Calculated properties

Task: estimate the scalar-relativistic Hartree-Fock result for the isolated neutral Fe–Sn diatomic system (lowest electronic state found, relative to the separate atoms) (remark: not checked against measurements).
Answer: interaction energy (0.7 Å apart) 625.1 eV, interaction energy (0.8 Å apart) 386.2 eV, interaction energy (0.9 Å apart) 250.2 eV, interaction energy (1 Å apart) 164.8 eV, interaction energy (1.1 Å apart) 109.1 eV and interaction energy (1.2 Å apart) 72.41 eV

Q: What does scalar-relativistic MP2 give for the isolated neutral Li–Ta diatomic system (lowest electronic state found, relative to the separate atoms) (remark: not checked against measurements; lacks spin-orbit coupling, which matters here)?
A: The interaction energy (1.3 Å apart) is 7.825 eV, the interaction energy (1.4 Å apart) is 5.303 eV, the interaction energy (1.5 Å apart) is 3.723 eV, the interaction energy (1.6 Å apart) is 2.700 eV, the interaction energy (1.8 Å apart) is 1.301 eV and the interaction energy (2 Å apart) is 0.218 eV.

Task: estimate the scalar-relativistic CCSD(T) result for an isolated pair of neutral Al and Fe atoms (lowest electronic state found, relative to the separate atoms) (remark: not checked against measurements).
Answer: interaction energy (0.45 Å apart) 927.4 eV, interaction energy (0.5 Å apart) 684.2 eV, interaction energy (0.6 Å apart) 398.7 eV, interaction energy (0.7 Å apart) 247.2 eV, interaction energy (0.8 Å apart) 152.9 eV and interaction energy (0.9 Å apart) 92.59 eV

Q: What does scalar-relativistic CCSD(T) give for the isolated neutral Cr–Ir diatomic system (lowest electronic state found, relative to the separate atoms) (remark: not checked against measurements; lacks spin-orbit coupling, which matters here; less sure, as one determinant describes the pair poorly)?
A: The interaction energy (2 Å apart) is -2.212 eV.

Task: estimate the scalar-relativistic Hartree-Fock result for the isolated neutral Na–Xe diatomic system (lowest electronic state found, relative to the separate atoms) (remark: not checked against measurements; the basis may hold a barely bound electron too tightly).
Answer: interaction energy (0.35 Å apart) 3009.2 eV

Task: estimate the scalar-relativistic r2SCAN result for the isolated neutral As–Zr diatomic system (lowest electronic state found, relative to the separate atoms) (remark: not checked against measurements).
Answer: interaction energy (0.3 Å apart) 8395.3 eV, interaction energy (0.35 Å apart) 5667.0 eV, interaction energy (0.4 Å apart) 3918.6 eV, interaction energy (0.45 Å apart) 2811.5 eV, interaction energy (0.5 Å apart) 2086.2 eV and interaction energy (0.6 Å apart) 1116.6 eV

Task: estimate the scalar-relativistic MP2 result for the isolated neutral Mg–Cd diatomic system (lowest electronic state found, relative to the separate atoms) (remark: not checked against measurements).
Answer: interaction energy (1.1 Å apart) 66.46 eV, interaction energy (1.2 Å apart) 43.58 eV, interaction energy (1.3 Å apart) 29.38 eV, interaction energy (1.4 Å apart) 20.37 eV, interaction energy (1.5 Å apart) 14.50 eV and interaction energy (1.6 Å apart) 10.44 eV

Task: estimate the scalar-relativistic Hartree-Fock result for the isolated neutral Cr–Te diatomic system (lowest electronic state found, relative to the separate atoms) (remark: not checked against measurements).
Answer: interaction energy (2.2 Å apart) 0.423 eV

Q: What does scalar-relativistic ωB97M-V give for an isolated pair of neutral Pb and Bi atoms (lowest electronic state found, relative to the separate atoms) (remark: not checked against measurements)?
A: The interaction energy (0.45 Å apart) is 8682.8 eV, the interaction energy (0.5 Å apart) is 6114.0 eV, the interaction energy (0.6 Å apart) is 3302.6 eV, the interaction energy (0.7 Å apart) is 1917.4 eV, the interaction energy (0.8 Å apart) is 1156.0 eV and the interaction energy (0.9 Å apart) is 720.1 eV.

Task: estimate the scalar-relativistic LDA result for the isolated neutral N–Cs diatomic system (lowest electronic state found, relative to the separate atoms) (remark: not checked against measurements).
Answer: interaction energy (0.2 Å apart) 7089.3 eV, interaction energy (0.25 Å apart) 4372.0 eV, interaction energy (0.3 Å apart) 2881.3 eV, interaction energy (0.35 Å apart) 2005.6 eV, interaction energy (0.4 Å apart) 1444.3 eV and interaction energy (0.45 Å apart) 1055.6 eV

Q: What does scalar-relativistic CCSD(T) give for the isolated neutral Ar–Ca diatomic system (lowest electronic state found, relative to the separate atoms) (remark: not checked against measurements)?
A: The interaction energy (1.8 Å apart) is 6.674 eV, the interaction energy (2 Å apart) is 3.349 eV, the interaction energy (2.2 Å apart) is 1.739 eV, the interaction energy (2.4 Å apart) is 0.971 eV, the interaction energy (2.6 Å apart) is 0.595 eV and the interaction energy (2.8 Å apart) is 0.395 eV.

Task: estimate the scalar-relativistic r2SCAN result for the isolated neutral Al–Ge diatomic system (lowest electronic state found, relative to the separate atoms) (remark: not checked against measurements).
Answer: interaction energy (0.5 Å apart) 828.0 eV, interaction energy (0.6 Å apart) 484.8 eV, interaction energy (0.7 Å apart) 281.1 eV, interaction energy (0.8 Å apart) 165.6 eV, interaction energy (0.9 Å apart) 101.7 eV and interaction energy (1 Å apart) 65.34 eV

Q: What does scalar-relativistic CCSD(T) give for the isolated neutral Ga–Xe diatomic system (lowest electronic state found, relative to the separate atoms) (remark: not checked against measurements)?
A: The interaction energy (2.2 Å apart) is 2.791 eV, the interaction energy (2.4 Å apart) is 1.464 eV, the interaction energy (2.6 Å apart) is 0.751 eV, the interaction energy (2.8 Å apart) is 0.365 eV, the interaction energy (3 Å apart) is 0.158 eV and the interaction energy (3.25 Å apart) is 0.032 eV.

Task: estimate the scalar-relativistic ωB97M-V result for the isolated neutral Si–Pd diatomic system (lowest electronic state found, relative to the separate atoms) (remark: not checked against measurements).
Answer: interaction energy (0.5 Å apart) 1202.9 eV, interaction energy (0.6 Å apart) 686.5 eV, interaction energy (0.7 Å apart) 417.5 eV, interaction energy (0.8 Å apart) 262.2 eV, interaction energy (0.9 Å apart) 162.7 eV and interaction energy (1 Å apart) 98.78 eV

Q: What does scalar-relativistic LDA give for the isolated neutral Rh–Hf diatomic system (lowest electronic state found, relative to the separate atoms) (remark: not checked against measurements; lacks spin-orbit coupling, which matters here)?
A: The interaction energy (1.8 Å apart) is -5.576 eV and the interaction energy (2 Å apart) is -7.385 eV.

Task: estimate the scalar-relativistic r2SCAN result for the isolated neutral Ar–Fe diatomic system (lowest electronic state found, relative to the separate atoms) (remark: not checked against measurements).
Answer: interaction energy (1.1 Å apart) 44.92 eV, interaction energy (1.2 Å apart) 29.98 eV, interaction energy (1.3 Å apart) 19.93 eV, interaction energy (1.4 Å apart) 13.26 eV, interaction energy (1.5 Å apart) 8.890 eV and interaction energy (1.6 Å apart) 6.071 eV

Task: estimate the scalar-relativistic MP2 result for an isolated pair of neutral Na and Ag atoms (lowest electronic state found, relative to the separate atoms) (remark: not checked against measurements).
Answer: interaction energy (1.8 Å apart) 1.622 eV, interaction energy (2 Å apart) -0.215 eV and interaction energy (2.2 Å apart) -1.071 eV

Q: What does scalar-relativistic MP2 give for an isolated pair of neutral Ar and Se atoms (lowest electronic state found, relative to the separate atoms) (remark: not checked against measurements)?
A: The interaction energy (2.6 Å apart) is 0.554 eV, the interaction energy (2.8 Å apart) is 0.259 eV, the interaction energy (3 Å apart) is 0.108 eV and the interaction energy (3.25 Å apart) is 0.023 eV.

Task: estimate the scalar-relativistic ωB97M-V result for the isolated neutral Kr–Ba diatomic system (lowest electronic state found, relative to the separate atoms) (remark: not checked against measurements).
Answer: interaction energy (1.4 Å apart) 67.57 eV, interaction energy (1.5 Å apart) 49.37 eV, interaction energy (1.6 Å apart) 35.62 eV, interaction energy (1.8 Å apart) 18.77 eV, interaction energy (2 Å apart) 9.949 eV and interaction energy (2.2 Å apart) 5.237 eV

Q: What does scalar-relativistic Hartree-Fock give for the isolated neutral Li–Al diatomic system (lowest electronic state found, relative to the separate atoms) (remark: not checked against measurements)?
A: The interaction energy (1.2 Å apart) is 8.968 eV, the interaction energy (1.3 Å apart) is 6.781 eV, the interaction energy (1.4 Å apart) is 5.129 eV, the interaction energy (1.5 Å apart) is 3.853 eV, the interaction energy (1.6 Å apart) is 2.864 eV and the interaction energy (1.8 Å apart) is 1.537 eV.

Task: estimate the scalar-relativistic PBE0 result for the isolated neutral Ag–Au diatomic system (lowest electronic state found, relative to the separate atoms) (remark: not checked against measurements).
Answer: interaction energy (1.5 Å apart) 33.62 eV, interaction energy (1.6 Å apart) 21.10 eV, interaction energy (1.8 Å apart) 7.220 eV, interaction energy (2 Å apart) 1.268 eV, interaction energy (2.2 Å apart) -1.101 eV and interaction energy (2.4 Å apart) -1.878 eV

Q: What does scalar-relativistic PBE0 give for an isolated pair of neutral Co and Mo atoms (lowest electronic state found, relative to the separate atoms) (remark: not checked against measurements)?
A: The interaction energy (0.25 Å apart) is 11462.3 eV, the interaction energy (0.3 Å apart) is 7389.7 eV, the interaction energy (0.35 Å apart) is 4943.2 eV, the interaction energy (0.4 Å apart) is 3443.3 eV, the interaction energy (0.45 Å apart) is 2453.7 eV and the interaction energy (0.5 Å apart) is 1792.4 eV.

Task: estimate the scalar-relativistic PBE0 result for the isolated neutral Ba–Lu diatomic system (lowest electronic state found, relative to the separate atoms) (remark: not checked against measurements).
Answer: interaction energy (0.4 Å apart) 8436.2 eV, interaction energy (0.45 Å apart) 5805.0 eV, interaction energy (0.5 Å apart) 4129.2 eV, interaction energy (0.6 Å apart) 2243.7 eV, interaction energy (0.7 Å apart) 1274.9 eV and interaction energy (0.8 Å apart) 754.4 eV

Task: estimate the scalar-relativistic Hartree-Fock result for the isolated neutral Ru–Cd diatomic system (lowest electronic state found, relative to the separate atoms) (remark: not checked against measurements).
Answer: interaction energy (2.4 Å apart) 0.946 eV and interaction energy (2.6 Å apart) 0.365 eV